Calculated properties

We ran DD-r2SCAN on the Ca$_{Al}$-H$_{i}$ complex in w-AlN (most stable geometry for each charge state) (remark: not checked against measurements) and found that its (+1/0) level relative to the valence band maximum is 1.04 eV, its ∂(ε(+1/0) − E$_{VBM}$)/∂P is -1 meV/GPa and its pressure coefficient of E$_C$ − ε(+1/0) is 45 meV/GPa.

We ran r2SCAN+rVV10 on lithium- and hafnium-codoped wurtzite GaN, with 4.17% and 8.33% of cation sites occupied, respectively (zero pressure, single Ga$_{42}$Hf$_4$Li$_2$N$_{48}$ SQS realization, uniform (no nucleation or domain walls) switching through the layered hexagonal structure) (remark: this method missed its lab check; real films switch at far lower fields) and found that its intrinsic switching field from the maximum slope of the energy path, forward is 32.3 MV/cm and its ideal coercive field from the steepest point of the switching energy profile, backward is 30.7 MV/cm.

When an In atom (bonded to 4 O and 1 H; to 4 O without the defect; 2.07 Å from the defect) at interstitial H (charge -1; as H on metal; nearest metals Zn at 1.6 Å, In at 2.1 Å, In at 2.6 Å, In at 3.0 Å and In at 3.4 Å) in amorphous oxide with a metal composition of In:Ga:Zn = 2:1:2 is calculated with DFT (r2SCAN) (remark: such values missed their lab check, which had only other elements; a learned potential made the glass; usually not the lowest form at this charge; the sign means little, as η is near 1), the indium-115 quadrupolar coupling C_Q is 178 MHz and the EFG asymmetry parameter η is 0.91.

When C on O's site next to Nb on Zr's site in monoclinic ZrO2 (space group P21/c) (charge +3, on the O site with 3 Zr at 2.05 to 2.16 Å, atom: O with 1 C at 1.49 Å, 1 Nb at 2.13 Å and 2 Zr at 2.36 to 2.51 Å, 1.5 Å from the defect) is calculated with DFT (r2SCAN), the ground-state Bader charge of O is -1.18 e and the Bader charge difference Δq of O (defective minus pristine crystal) is 0.12 e.

When a Ga atom (neighbours O at 1.81, 1.83 and 1.96 Å; H at 1.68 Å; nearest metal Ga at 2.85 Å; 1.68 Å from the defect) at an O vacancy holding two H (charge +2; as one H on metal and a hydroxyl; the missing O was bonded to 2 Ga and 1 Zn; nearest metals Ga at 1.8 Å, Ga at 1.9 Å, Zn at 3.2 Å, Ga at 3.4 Å and Ga at 3.5 Å) in amorphous Ga-Zn oxide (Ga:Zn = 2:1) is calculated with DFT (r2SCAN) (remark: not checked against measurements; a learned potential made the glass; without the cell's charged background, about 0.2 eV higher per unit of positive charge; with the core hole its sign may differ), the Ga 1s binding energy shift in the initial-state approximation, relative to the Ga mean in the pristine film is 0.69 eV and the Ga 1s binding energy shift in the initial-state approximation, relative to the same atom without the defect is 1.05 eV.

We ran DFT (r2SCAN) on a pair of substitutional vanadium (replacing copper) and interstitial nitrogen atoms in Cu (space group Fm-3m, #225) (periodic simulation cell of 108 sites) (remark: not checked against measurements; only an order of magnitude, with no vibrational entropy) and found that its log10 of the equilibrium association constant K = [XY]/([X][Y]) in dilute solution at 100 °C (pair and free-solute concentrations per host atom) is 20.0 and its log10 of the equilibrium association constant K = [XY]/([X][Y]) in dilute solution at 400 °C (pair and free-solute concentrations per host atom) is 11.4.

We ran r2SCAN+rVV10 on rescaled rev-vdW-DF2 geometries on outward diffusion of Si at the Al/Sc-terminated Al3Sc(111) surface (1.1 Si atoms/nm², from its most stable site up to 2.15 Å deep to that on the surface) (remark: not checked against measurements; metastable, as a structure with a displaced host atom lies lower; the saddle leads to a state with a displaced host atom; not the effective barrier, as the route passes a lower minimum that would trap the atom) and found that its energy of the saddle point relative to the starting site, without zero-point energy is 0.09 eV.

We ran PBEsol on HSE06 geometries on the Hf$_{Si}$-Hf$_{Si}$ complex in β-Si$_3$N$_4$ (charge -1, spin 1/2, about C1 symmetry, nucleus: Hf with 5 N at 1.98 to 2.79 Å, part of the defect and with the most spin, mean of 2 alike) (remark: hardly checked against measurements for such a metal; the orbital term is left out, and may be large; the isotropic part lacks core polarization) and found that its ¹⁷⁷Hf isotropic hyperfine parameter a$_{iso}$ is 37.8 MHz and its ¹⁷⁷Hf dipolar HFC A$_{dip}$ (A∥ = A$_{iso}$ + 2A_dip) is 16.0 MHz.

We ran rev-vdW-DF2 on the reaction Ru(EtCp)2* → Ru(cyclo[C(CHCH3)CHCHCHCH])(EtCp)* + H* on Al-terminated RuAl(100) precovered with 6.2 CH3 per nm² (lateral cell area: 1.61 nm²) (remark: this method missed its lab check on clean surfaces' barriers; it binds differently on the clean surface) and found that its transition-state destabilisation relative to the clean surface, both energies referenced to the gas (positive = less stable) is 0.52 eV.

When a shorted capacitor of wurtzite Al0.67Sc0.33N (0001) on Pt(111) and under W-ended WN(0001) (8 cation planes thick, ordered alloy with zigzag chains of the rarer cation, fcc Pt and NiAs-type WN strained to fit the film, abrupt single-domain model, at the top electrode) is calculated with TASK on r2SCAN+rVV10 geometries (remark: the same calculation in r2SCAN+rVV10 missed its lab check; includes any change in the interface's bonding), the Δφ$_{Bn}$ on switching P from pointing toward the electrode to pointing away from it is -0.82 eV.

When an extra S atom in amorphous TiSi (mean over cells, no tunneling) is calculated with RPBE + harmonic transition-state theory on rescaled r2SCAN geometries and vibrations (remark: not checked against measurements; a site's energy may be too low, if the glass itself settled; a most stable site has a host atom moved to another place, and a lower one may have been missed; one hop may have a higher saddle; an unconverged hop may be higher; for H in metallic glasses such barriers are mostly above the measured ones; a learned potential made the glass; may be off by several orders of magnitude), the log₁₀ D (D in m²/s) at 25 °C is -49.4, the log₁₀ D (D in m²/s) at 100 °C is -40.8 and the log₁₀ D (D in m²/s) at 400 °C is -25.6.

We ran dielectric-dependent r2SCAN hybrid on r2SCAN geometries on Bi_P at the In core of the 90° Shockley partial dislocation in InP (space group F-43m, #216) (Burgers vector 1/6⟨112⟩, line along ⟨110⟩, glide plane (111), core structure: glide set, with the double-period reconstruction, one defect per 16.7 Å of line) (remark: the same calculation in r2SCAN missed its lab check in Si; the core shifts or is rebuilt, so it depends on the defects' spacing; includes the potential of a charged line, which depends on the cell) and found that its binding energy of the defect to the dislocation, positive for attraction, Fermi level 64% of the way from VBM to CBM, charge state +2 at the core vs 0 in the bulk is 0.75 eV.